## hydroxylated monoclinic HfO₂ (1̄11) facet with 2.3 terminal OH and 2.3 μ-OH groups per nm², surface Hf atom (bonded to 6 O, and to N of the adsorbate; 1.8 Å below the adsorbate-free surface's top heavy atom) beside intact adsorbed NH3, coverage 0.76 × 10¹⁴ cm⁻²
HSE06 ΔSCF on r2SCAN+rVV10 geometries results
remark: its lab check passed, but had no case like this; less sure for a transition metal in a compound
core-level Hf 4f7/2 binding-energy shift (relative to the substrate's own line): 0.13 eV

## amorphous SiO₂ with a surface OH density of 4.1 nm⁻², Hf atom (in H2HfO2; bonded to 2 O, and to 3 O of the surface) of the adsorbed product of the step O-H* + O-Hf(OH)3* → (O)2Hf(OH)2* + H2O (earlier: HfCl4 binds at O-H and loses Cl as HCl, then H2O replaces the grafted group's Cl with OH, releasing HCl (three times)), coverage 0.69 × 10¹⁴ cm⁻²
PBEsol ΔSCF on r2SCAN+rVV10 geometries results
remark: not checked against measurements; one small patch, and a learned potential made the glass; the surface is metastable, as it has a lower form; the product may have lower forms; less sure for a transition metal in a compound
core-level Hf 4f7/2 binding-energy shift (relative to Hf bonded to 4 Cl in gaseous HfCl4): -1.17 eV